Computed values

[HISS] MgO, technetium substituting for magnesium, net spin 3 μB at charge +2 and 2 μB at charge +1: configuration coordinate displacement ΔQ for the +2/+1 transition = 1.06 amu^½ Å, largest single-atom relaxation between charge states +2 and +1 = 0.10 Å
[DFT (r2SCAN)] TaC (space group Fm-3m, No. 225), osmium substituting for carbon, rich limits set by the pure elements or spontaneous vacancies, ignoring other compounds (remark: not checked against measurements): Os impurity formation energy in the Ta-rich limit, referenced to bulk Os = 6.20 eV, Os impurity formation energy in the C-rich limit, referenced to bulk Os = 6.83 eV
[DFT (r2SCAN)] gadolinium-doped Hf0.25Zr0.75O2, monoclinic P21/c polymorph, 6.25% cation-site substitution, 1.56% of O sites vacant as compensation, stress-free, one quasi-random Zr23Hf7Gd2O63 cell (remark: not checked against measurements; 4f levels left out): computed E_g (counting any defect levels) = 4.18 eV
[r2SCAN+rVV10] hydroxylated (-111)-oriented monoclinic HfO2 surface with 2.3 × 10¹⁴ terminal and 2.3 × 10¹⁴ bridging OH per cm², band of the bend of OH bonded to two Hf (the 3rd highest in wavenumber of 5 such; 2 modes per cell) at the reacting site after the step O-H* + TiCl4 → O-TiCl3* + HCl, 1.3 nm² cell (remark: such values missed their lab check in r2SCAN+rVV10; the product may have lower forms): mean harmonic wavenumber weighted by IR intensity = 923 cm⁻¹, harmonic vibrational frequency upon H-to-D isotopic substitution = 671 cm⁻¹
[DFT (r2SCAN)] beta-Ga2O3, carbon substituting for oxygen adjacent to tin substituting for gallium, charge -1, on the O site with 4 Ga at 1.87 to 2.07 Å and the Ga site with 6 O at 1.94 to 2.07 Å (remark: such values missed their lab check): initial-state O 1s core-level binding energy shift relative to the pristine crystal for an atom 2.2 Å from the defect center = -0.58 eV, initial-state O 1s core-level binding energy shift relative to the pristine crystal for an atom 2.3 Å from the defect center = -0.78 eV, initial-state O 1s core-level binding energy shift relative to the pristine crystal for an atom 2.4 Å from the defect center = -0.27 eV, initial-state O 1s core-level binding energy shift relative to the pristine crystal for an atom 2.6 Å from the defect center = -0.23 eV, initial-state O 1s core-level binding energy shift relative to the defect-free crystal for an atom 3.1 Å from the defect center (4th highest value among 4 inequivalent site types at that distance) = -1.07 eV, O 1s BE shift vs. the defect-free crystal in the initial-state approximation (single atom 3.1 Å from the defect centre, 3rd highest in value of 4 environments at this distance) = -0.58 eV
[r2SCAN+rVV10] SiH2Cl2/β-Si3N4(10-10) with 4.5 NH2 and 4.5 NH per nm², coverage 0.76 per nm², intact: E_def,surf = 1.11 eV, E(adsorbate in adsorbed geometry) − E(relaxed free adsorbate) = 2.39 eV, interaction energy of adsorbate and substrate frozen in their adsorbed geometries = -4.41 eV, E_c^nl contribution to E_ads = -0.37 eV, change in vibrational zero-point energy (ZPE) due to adsorption = 0.08 eV, highest harmonic ν̃ of the adsorbate = 2383 cm⁻¹
[LC-ωPBE-D3(BJ)/SMD//B3LYP-D4] the aqueous cleavage of the Si-H bond of Si(SiH3)3-H (a cluster model of silicon) by OH⁻, 4 further explicit waters, etchant at 1 mol/L, associative path (remark: this method missed its lab check): largest free energy barrier at 25 °C measured from the reactants or any preceding minimum = 78.5 kJ mol⁻¹, log10 of the Eyring rate constant per bond (s⁻¹) at 25 °C and 1 M etchant = -1.0
[HSE06 ΔSCF] amorphous Al2O3 on an amorphous In3GaZn2O8 substrate, Ga atom (bonded to 4 O at 1.81 to 1.86 Å; 3.4 Å from the defect's centre; 0.2 Å into the amorphous In3GaZn2O8 from the interface) at an O vacancy with added NH (charge +6; 0.6 Å into the amorphous In3GaZn2O8 from the interface) in a stack (remark: atoms' shifts narrowly missed their lab check; one small model of the interface; includes a wider rearrangement of the stack; an unsure alignment; atoms move off their sites; the passivant doesn't stay bonded at the defect): Ga 2p chemical shift relative to the same atom in the absence of the defect = 0.73 eV
[r2SCAN+rVV10] Ge(111) bearing one H per top Ge atom, following adsorption of 1.6 HCl per nm², 1.25 nm² cell (remark: a rebuilt layer, which a real surface needn't reach): mean net atomic charge (Bader) of added H with 1 Cl neighbours = 0.33 e, mean H-Cl bond length for added H bonded to 1 Cl = 1.297 Å
[HSE06 on r2SCAN+rVV10 geometries] polar orthorhombic (Pca21) HfO2 with Ba on 3.12% of the cation sites and Mo on 3.12% of the cation sites, stress-free, one quasi-random Hf30BaMoO64 cell (remark: not checked against measurements): computed E_g (counting any defect levels) = 2.76 eV
[harmonic transition-state theory on r2SCAN+rVV10//rev-vdW-DF2] the reaction NbBr5* → NbBr4* + Br* on Si-terminated NbSi2(10-12) precovered with 5.2 I per nm², 1.53 nm² cell (remark: the same calculation in rev-vdW-DF2 missed its lab check on clean surfaces' barriers; the saddle has no imaginary mode on a rigid slab; the surface itself rearranges; the layer rearranges into a higher form than its reference, and a lower one may exist; may be too fast, as any rise to the separated fragments isn't counted): decadic logarithm of the reactive sticking coefficient at 300 °C in the absence of blocking by the layer = -9.7
[PBEsol + non-self-consistent spin-orbit coupling on rescaled r2SCAN geometries] TaSi2 (space group P6222), free-standing 1.09 nm thick (0001) film, 5 atomic layers, 300 K, current along [11-20] (remark: not checked against measurements): width-normalized ballistic conductance = 8.60 G₀/nm, specific ballistic conductance G_b/A = 0.611 ×10¹⁵ S/m², ballistic conductance per unit area relative to bulk = 1.64, electrical conductivity normalized to the bulk value for the same constant relaxation time = 1.28
[r2SCAN+rVV10] (101) surface of α-cristobalite SiO2 with 4.9 F/nm², ligand transfer F* + BI3 → I* + BFI2, which hands I to a top Si atom (originally bonded to 3 O and 1 F), 1.63 nm² cell: I-Si separation at the saddle point (bond formed in the reaction) = 2.72 Å, B-F separation at the saddle point (bond formed in the reaction) = 1.51 Å, B-I separation at the saddle point (bond broken in the reaction) = 2.35 Å, F-Si separation at the saddle point (bond broken in the reaction) = 1.90 Å, lower limit of the imaginary vibrational frequency at the transition state = 83 cm⁻¹
[ωB97X-D3(BJ)] gas-phase ligand exchange MoO2(acac)2 + SiH2I2 → MoO2(acac)I + SiH2IOC(CH3)(CHC(CH3)(O)), acac: acetylacetonate: Mo–O bond distance (reacting bond, first reactant) = 2.00 Å, Mo–O Mayer bond order in the first reactant (reacting bond) = 0.95, Hirshfeld charge q_Mo in reactant 1 = 0.93 e, R_Si–I (reacting bond in reactant 2) = 2.41 Å, Si-I Mayer BO (reacting bond, reactant 2) = 1.18, silicon partial charge in reactant 2 (Hirshfeld scheme) = 0.24 e
[optB88-vdW//rev-vdW-DF2] CH3N(CH)CH2* dissociation to CH3N(CH)CH* + H* on the RuAl(110) surface exposing both Al and Ru (remark: not checked against measurements): energy change of the surface reaction, each species adsorbed on its own = -0.26 eV
[rev-vdW-DF2] dissociation of adsorbed SiFI2 into adsorbed SiFI and I on Si/Ti-terminated C54 TiSi2(131) (a < b < c setting): TS imaginary mode frequency with a frozen slab (absolute value) = 65 cm⁻¹
[rev-vdW-DF2] surface step Al(CH3)3(ads) → Al(CH3)2(ads) + CH3(ads) on Al/Ni-terminated NiAl(110) with a preadsorbed Cp coverage of 3.7 nm⁻², 1.64 nm² cell (remark: this method missed its lab check on clean surfaces' barriers; an adsorbed state may be short-lived; the barrier may be too high, as the path starts above the reactants' lowest state; the saddle has no imaginary mode on a rigid slab; the saddle is mainly another motion than the bond's breaking): reverse E_a relative to isolated adsorbed products = 0.93 eV
[r2SCAN+rVV10] bare Mo(110), band of the rock of CH3 bonded to In (2 modes per cell) at the reacting site after the step InMe3 → InMe2* + Me*, 1.1 nm² cell (remark: such values missed their lab check in r2SCAN+rVV10; the product may have lower forms): mean harmonic wavenumber weighted by IR intensity = 685 cm⁻¹, harmonic vibrational frequency upon H-to-D isotopic substitution = 518 cm⁻¹
[DFT (r2SCAN)] a-InGaO (In:Ga = 2:1), O atom (bonded to 4 In and 1 Ga at 2.22 to 2.39 Å), defect-free, quenched sample 7 (remark: such values missed their lab check; a learned potential made the glass): NQCC C_Q for ¹⁷O = 2.13 MHz, electric field gradient asymmetry parameter = 0.76
[DFT (r2SCAN)] GaAs, sulfur substituting for arsenic adjacent to tin substituting for gallium, charge 0: average Bader charge of 3 Ga atoms 2.7 Å from the defect center = 0.77 e, average Bader charge of 3 As atoms 3.8 Å from the defect center = -0.70 e, average Bader charge of 2 As atoms 4.0 Å from the defect center = -0.67 e, average Bader charge of 3 As atoms 4.4 Å from the defect center = -0.64 e, average Bader charge of 2 Ga atoms 5.0 Å from the defect center = 0.67 e, Bader charge of one Ga atom 5.1 Å from the defect center = 0.67 e
[binary-encounter-Bethe (BEB) theory on G0W0 levels//ωB97X-D3(BJ)] gaseous Sn(O2CH), name: (formato)tin (remark: not checked against measurements): Maxwellian EII rate coefficient at kT_e = 2 eV = 9.1e-16 m³/s, Maxwellian EII rate coefficient at kT_e = 3 eV = 4.4e-15 m³/s, Maxwellian EII rate coefficient at kT_e = 5 eV = 1.9e-14 m³/s, Maxwellian EII rate coefficient at kT_e = 10 eV = 7.8e-14 m³/s
[DFT (r2SCAN)] hafnon (HfSiO4), boron substituting for silicon adjacent to titanium substituting for hafnium, in its lowest form at each charge (remark: not checked against measurements): lowest eigenvalue of the elastic dipole tensor in charge state -1, with the Fermi level at the VBM (positive for lattice expansion) = -16.9 eV, intermediate principal value of the elastic dipole tensor (positive = expansive) for charge state -1, Fermi level at the VBM = -16.8 eV, maximum eigenvalue of the elastic dipole tensor P_ij for q = -1 and E_F = E_VBM (positive = expansive) = -15.8 eV
[r2SCAN on HSE06 geometries] ZnO, copper substituting for zinc adjacent to nitrogen substituting for oxygen, charge -1, spin 1/2, about C3v symmetry, nucleus: O with 3 Zn at 1.95 Å and 1 Cu at 2.04 Å, 2.04 Å from the atom with the most spin, mean of 3 alike: ¹⁷O quadrupolar coupling constant C_Q = 0.85 MHz, N↑ − N↓ in the atom's Voronoi cell = 0.032 electrons
[BEEF-vdW on rescaled rev-vdW-DF2 geometries] interstitial Si in the Pd(111) subsurface, 1.7 Si atoms/nm², most stable site 2.15 to 4.3 Å deep (remark: the same calculation in rev-vdW-DF2 missed its lab check on pure metals; metastable, as a structure with a displaced host atom lies lower): absorption energy (Si taken from solid Si, negative if exothermic) = -1.02 eV, E_rel with respect to Si_ads = 0.09 eV
[G0W0@r2SCAN + r2SCAN relaxation energies] GaP, platinum at an interstitial site (remark: a lower state may be missing; spin-orbit coupling matters here, and is left out; less sure for a partly filled d or f shell; a charge may not be stable; not converged with the cell's size; not checked against measurements): transition level ε(+1/+2) measured from the VBM = 0.13 eV
[r2SCAN ΔSCF] a-GaZnO (Ga:Zn = 5:1), Ga atom (with a share of the trapped electrons; neighbours O at 1.90, 1.91 and 1.91 Å; nearest metal Ga at 2.47 Å; 1.51 Å from the defect) at an O vacancy with one H 2.8 Å away (charge -1; as H on metal; the missing O was bonded to 3 Ga; the metals nearest to the vacant site are Ga at 1.5 Å, Ga at 1.6 Å, Ga at 2.3 Å, Ga at 2.9 Å and Ga at 3.1 Å) (remark: not checked against measurements; a learned potential made the glass; metals trap two of the electrons; without the cell's charged background, about 0.2 eV higher per unit of positive charge): ΔBE(Ga 2p) relative to the Ga mean in the defect-free film = -0.71 eV
[DFT (r2SCAN)] sulfur-doped R3m InGaZnO4 with a dopant concentration of 1.4×10²¹ cm⁻³ (2.78% of the oxygen sites), crystal with Ga and Zn in separate layers, periodic array of neutral dopants, site beside 1 Ga and 3 Zn, at the undoped r2SCAN lattice, site symmetry m, no spin-orbit coupling (remark: not checked against measurements; another form is close in energy, and other methods may prefer it): E_V(doped) − E_V(undoped) with the host cores aligned = 0.265 eV, VBM spectral weight = 57 %, proportion of the VBM wavefunction residing on S = 22 %, E_C(doped) − E_C(undoped) with the host cores aligned = 0.089 eV, unfolded spectral weight of the conduction band minimum = 97 %, percentage contribution of sulfur to the conduction band minimum (CBM) = 1.2 %
[r2SCAN+rVV10] I-covered TiN(100) at a coverage of 1.4 I atoms/nm², starting from the clean surface, 0.71 nm² cell: n_bb,broken per simulation cell = 0
[DFT (r2SCAN)] WC-type TaN with Si substituted on Ta sites at the (10-11) twin boundary, one solute atom per 0.90 nm² (remark: not checked against measurements): Rice-Wang strengthening energy per solute atom (positive = strengthening, negative = embrittling), solute in its most stable site on either fracture surface = -2.63 eV, areal change in separation energy caused by the solute, for the most favorable site on either fracture surface = -0.47 J m⁻², E(solute at its most stable site on either fracture surface) − E(solute substituted in bulk TaN) = -3.96 eV
[PBEsol on r2SCAN geometries] added Ru atom in a-SrTiO3, charge +2, mean over cells (remark: not checked against measurements; a learned potential made the glass; an electronic state is unsure; a lower path may be missing): overall barrier to travel 10 Å from the most stable position = 2.73 eV
[DFT (LDA)] RP-structured Ba4Zr3O10, (001) film at 0% biaxial strain, space group Cmce, the ideal Ruddlesden-Popper cell's axes a ≤ b, single domain at 0 K and fixed strain (remark: not checked against measurements; its symmetry isn't settled): static relative permittivity ε_r (lowest principal value) = 28.2, intermediate principal static dielectric constant = 42.9, maximum principal static relative permittivity = 55.1
[DD-r2SCAN] wurtzite AlN (space group P63mc), vacancy of Al next to a vacancy of N, net spin 1 μB at charge +1 and 0 μB at charge 0, in a metastable form at charge 0 (remark: such values missed their lab check): classical (Franck-Condon) emission energy for radiative electron capture at charge +1 = 3.49 eV, vertical defect-to-conduction-band transition energy, initial charge 0 = 5.17 eV, vertical PL energy, valence band hole captured by the defect at q = 0 = 1.48 eV, optical ionization energy (vertical) for hole detrapping from charge +1 = 3.16 eV